Computed values

optB88-vdW//r²SCAN+rVV10 gives the reaction O-H* + MoCl5 → O-MoCl4* + HCl at a full inhibitor layer of butyl(dimethylamino)dimethylsilane (bound by SiMe2(nBu)(NMe2) + H* → SiC6H15* + C2H7N; 2.7 per nm²), less one molecule per cell, on amorphous Al2O3 with 7.2 OH/nm² (A = 1.11 nm² per cell) (remark: not checked against measurements; one patch of a glass that a learned potential made; the reference layer relaxed to a lower form; the separated products may be too high; the slab has a lower form) a reaction energy (from the separated reactants to the separated products) of -0.67 eV.

r²SCAN with a full core hole predicts that an O atom (neighbours Zn at 1.98 Å (which has 4 O), In at 2.08 Å (5 O), In at 2.13 Å (4 O), Ga at 2.32 Å (4 O); 2.23 Å from the defect) at an O vacancy (charge 0; the missing O was bonded to 1 In, 2 Ga and 1 Zn; nearest metals Ga at 1.5 Å, Ga at 1.7 Å, Zn at 2.2 Å, In at 2.4 Å and Ga at 3.5 Å) in amorphous InGaZnO4 (1 eV broadening, energy scale calibrated to ZnO's measured peak) (remark: such values missed their lab check; a learned potential made the glass) has an onset of the O K-edge absorption (where the cross-section reaches 0.25 Mb) of 531.27 eV, a centroid of the O K-edge absorption (over 528 to 548 eV) of 538.18 eV, a peak energy of the O K-edge absorption (1st of 3 peaks) of 533.1 eV, a peak energy of the O K-edge absorption (2nd of 3 peaks) of 537.3 eV and a peak energy of the O K-edge absorption (3rd of 3 peaks) of 540.9 eV.

ωB97M-V//r²SCAN+rVV10 predicts that 1,2,4-triazole adsorbed on 4H-SiC(0001), with one OH on each top Si atom (coverage 1.02 per nm², intact) (remark: not checked against measurements; an idealized termination) has an adsorption energy (negative if bound) of -0.55 eV.

PBE0-D3(BJ) on r²SCAN+rVV10 geometries predicts that the reaction Si-CH3 + HF → Si-F + CH4 of one molecule with one Si-CH3 bond in a-SiCN:H (39 at.% H, Si36N22C28H54) (for one 1.87 Å Si–C bond selected for low transition-state energy, attacked Si coordinated by 2 N and 2 C, leaving C by 3 H and 1 Si, at 110°, 111° and 113° to the breaking bond) (remark: the glass is a bond-switching model) has a theoretical gap of the cell at Γ (before the molecule comes) of 5.67 eV, a theoretical gap of the cell at Γ (with the molecule beside it, before it reacts) of 5.69 eV, a theoretical gap of the cell at Γ (at the transition state) of 5.67 eV and a theoretical gap of the cell at Γ (in the product) of 5.68 eV.

DFT (r2SCAN) predicts that a Ga atom (bonded to 5 O; 2.99 Å from the defect) at an O vacancy holding one H (charge -1; as H on metal; the missing O was bonded to 3 Ga; nearest metals Ga at 1.3 Å, Ga at 1.6 Å, Ga at 2.6 Å, Ga at 3.5 Å and Ga at 3.5 Å) in Ga2O3 (amorphous) (remark: such values missed their lab check; a learned potential made the glass; metals trap two of the electrons, and in HSE06 such forms are almost never as stable as charge +1) has a quadrupole coupling C_Q of ⁷¹Ga of 36.0 MHz and a field-gradient asymmetry η of 0.38.

r²SCAN on r²SCAN+rVV10 geometries predicts that a surface Al atom (bonded to 6 Ru and 2 Al, and to F of the adsorbate; 0.1 Å above the adsorbate-free surface's top heavy atom; one of 2 alike) beside intact adsorbed MoF6 on clean (110)-oriented RuAl surface (1.00 nm⁻² coverage) (remark: partly dissociated, with a bond stretched by over 18%; at best metastable, as a reacted form is lower) has a Bader charge of Al (ground state) of 1.98 e and a Bader charge of Al (with the core hole, counting its charge) of 0.75 e.

transition-state theory on rev-vdW-DF2//r²SCAN+rVV10 gives the reaction C2H4(g) → C2H4* (addition to dangling bonds; one C atom bonds to each site) at neighbouring atoms of two dimers in one row (bare Ge and bare Ge) on clean Si(001)-(2×1) (A = 2.36 nm² per surface cell) (remark: r2SCAN+rVV10 missed its lab check on barriers; a state with two lone dangling bonds may have a lower, spin-polarized form) a log10 of the rate constant of crossing the barrier in s⁻¹ (from the adsorbed state, 800 °C) of 11.5 and a log10 of the rate constant of crossing the barrier in s⁻¹ (from the adsorbed state, 1000 °C) of 11.6.

hybrid DFT (HSE06) gives S on Si's site next to interstitial Ni in diamond cubic Si (Fd-3m) (net spin 0 μB at charge +2 and 1 μB at charge +1) a mass-weighted displacement ΔQ between the charge states (+2/+1) of 1.66 amu^½ Å and a largest displacement of an atom between the charge states (+2/+1) of 0.21 Å.